First-principles data

We ran r2SCAN+rVV10//rev-vdW-DF2 on ring fragment cyclo[CH2CH2CH2CH2CH2CH] adsorbed on the Al-terminated Al3Ti(110) facet (remark: the same calculation in rev-vdW-DF2 missed its lab check) and found that its formation energy (against CH4(g) and H2(g)) is 4.75 eV.
When near-interface Sn_In in an a-HfO2/a-In3GaZn2O8 stack (depth in a-In3GaZn2O8 = 3.1 Å, relative to interface 1) is calculated with HSE06 (remark: one site in one model; shallow levels aren't counted), the stable charge across the gap of amorphous In3GaZn2O8 is 1 e.